Calculated properties

Compound & System & Method & Remark & net W gain per ALD cycle at a substrate temperature of 100 °C [atoms/nm²] & net W gain per ALD cycle at a substrate temperature of 200 °C [atoms/nm²] \\
\hline
thermal ALD of W on W(110) from W(CH3)6, then N2O & doses: 10 Pa for 2 s then 100 Pa for 10 s, with 5 s purges & a mean-field microkinetic model on r²SCAN+rVV10//rev-vdW-DF2 (worse than guessing on published processes) & this model missed its lab check; the model has no sink for the precursor's carbon, so any that stays limits growth; saturation is unsure, as dense layers rebuild the surface; self-limited growth, with solid W17O47 favoured & 2.2 & 2.2 \\